When CHCHCHC* → CHCHC* + CH* on Al/Sc-terminated Al3Sc(111) is calculated with r2SCAN+rVV10//rev-vdW-DF2 (remark: not checked against measurements), the ΔE_rxn (species adsorbed separately) is 0.53 eV.